formula, space group, system, method, result
ZnMgSi2As4, #82, (1 0 1) surface, DFT (r2SCAN), E_surf 0.78 J/m^2
Tl4Pd2Li3, #164, (01-13) surface, DFT (r2SCAN), E_surf 0.51 J/m^2
BeGaBO4, I212121, -, DFT (r2SCAN), theoretical density 4.43 g cm⁻³; energy relative to the most stable decomposition products 101 meV atom⁻¹; atomisation energy per atom 5.88 eV atom⁻¹
Cd3Zn5Br16, C2, -, hybrid DFT (HSE06), computed Eg (direct) 4.07 eV
Lu2Ge3O9, #198, -, r2SCANh, net magnetic moment μ 0.00 Bohr magnetons per atom
Mo6ScDy7O30, #148, ISPIN = 1, r2SCAN+U, shear modulus μ 62.5 GPa; E 165 GPa
Ni3MgB2, #180, -, DFT (r2SCAN), bulk modulus B0 208 GPa
Ge3SiO8, Cmmm, -, r2SCAN+rVV10, net magnetic moment μ 0.00 Bohr magnetons per atom
Sc3Cu2AgSe6, #10, -, DFT (r2SCAN), ΔEf -1.27 eV atom⁻¹
Sn3BiTe2, #164, (10-14) surface, r2SCAN+rVV10, E_surf 0.40 J/m^2
Li6Ca2SnS6, R-3, -, "HSE06 with spin-orbit coupling where it matters, at 300 K", HSE06 hole DOS mass 9.76 m_e
Ba4Sr4PbFe4Sn2O16Cl6, P-4m2, -, r2SCAN+U, net magnetic moment μ 0.00 Bohr magnetons per atom
Ge2Se3, R-3m, -, r2SCAN+rVV10, ΔEf -0.20 eV atom⁻¹
Ga4MgLi2, #194, (10-10) surface, DFT (r2SCAN), E_vac − EF 3.04 eV
BeGeN2, #33, (1 2 0) surface, DFT (r2SCAN), E_surf 2.09 J/m^2
tantalum orthoborate (TaBO4), #141, -, DFT (r2SCAN), "proportion of the positive part of the thermal expansion coefficient α at room temperature cancelled by phonons with Grüneisen parameter γ < 0, from the r2SCAN functional 5 %; lowest principal thermal expansivity at room temperature from r²SCAN 2.9 ppm/°C; largest principal value of the r²SCAN thermal expansion tensor at room temperature 3.2 ppm/°C"